Simulation summary

Co (space group P63/mmc), step along [-12-10] (that of faces tilted towards (0001)) on the (10-11) surface, unreconstructed, terrace ending in a close pair of planes, one layer high, from the vicinal (30-34) surface with terraces 14.5 Å wide, lowest-energy edge termination in PBEsol, whose least coordinated atom is Co with 7 neighbours by r2SCAN+rVV10 on rescaled PBEsol geometries (remark: this method missed its lab check; a single point with large forces left, so relaxing it would change the energy; depends on the convention for the terraces' area, here their perpendicular projection) => step energy per repeat unit along the edge 243 meV, step formation energy β per unit length 98.6 meV/Å